Calculated properties

Formula  Space group  System  Method  Result
Cu3 Ni2  -  (001) film, about 12 Å thick ({110} on the underlying cubic axes), with Au for the outermost Cu  GGA-PBEsol  mean distance to the closest neighbouring atom 2.469 Å; thickness between the outermost atoms 11.60 Å; nearest-neighbour distance from a substitution site to the rest of the slab 2.618 Å
Hf1 N3 Zr2  I4/mmm  -  GGA-PBEsol  N(E) within ~0.2 eV of EF 0.315 states/eV per atom
ordered PbS₀.₅Se₀.₅  C2/m  (010) surface plane, 4.2 Å film  PET-OMAD-S (machine-learned potential)  γ_surf 0.26 J/m^2
H-LaBO₃  -  (010) surface plane, 10.3 Å film  GGA-PBE  mean distance to the closest neighbouring atom 1.576 Å; z_max − z_min of the slab's atomic positions 9.687 Å; shortest interatomic distance d_min 1.363 Å